DFT results

We ran r2SCAN+rVV10 on SbAs3Se6 (space group P21/m) and found that its shear modulus is 11 GPa and its Young's modulus E is 30 GPa.
We ran r2SCAN+D4 on HfZrS6 (space group Pm) and found that its volume is 20.9 A^3/atom.
When Y4Co3Ga16 (space group #123) is calculated with r2SCAN, from the optical spectrum, the plasma frequency of the Drude term is 2.72 eV.
When the (0001) surface of HfIn4C4 (space group P-3m1) is calculated with r²SCAN, the surface energy per unit area is 0.37 J/m2.
When Ag2CdSnTe3Se (space group #8) (temperature: 300) is calculated with PBEsol, the 4ph share of the total scattering rate of heat-carrying phonons in a PBEsol phonon BTE calculation at room temperature is 28.7 % and the phonon mean free path at 50% cumulative lattice thermal conductivity at room temperature (BTE, PBEsol) is 72.2 nm.
When Hf3ZrO (space group #12) is calculated with linear response in r2SCAN, the λ is 0.34.
We ran r²SCAN on Y4PdZn (space group #216) and found that its Fermi velocity (RMS average) is 1.59 10⁵ m/s, its intraband plasma frequency for a-axis polarisation is 1.51 eV, its plasma energy along the b direction is 1.51 eV and its c-axis plasma frequency is 1.51 eV.
We ran r2SCAN+rVV10 on InGa7Sb8 (space group #216) and found that its density ρ is 5.61 g/cc, its E_compound − E_competing phases is 10 meV atom⁻¹ and its atomisation energy per atom is 3.08 eV atom⁻¹.
We ran HSE06+D3 on HfBr2 (space group R3m) and found that its magnetic moment is 0.00 μB per atom.
We ran Boltzmann equation in r2SCAN on Sm2SiO4Se (space group #57) and found that its ratio of coherence conductivity κc to total lattice thermal conductivity κL at room temperature (BTE with the r2SCAN functional) is 9.32 % and its average phonon broadening relative to mode frequency at room temperature from the BTE with the r2SCAN functional is 1.61 %.
Measurements on KBO2 (R-3c) find a density of 2.3 g/cm³ (298 K). We ran r2SCAN+rVV10 on potassium metaborate (space group #167) and found that its density ρ is 2.48 g/cc, its E_compound − E_competing phases is -48 meV atom⁻¹ and its atomisation energy per atom is 5.71 eV atom⁻¹.
When a (101)-oriented surface of germanium diselenide (space group #43) is calculated with r²SCAN, the surface energy per unit area is 0.23 J/m2.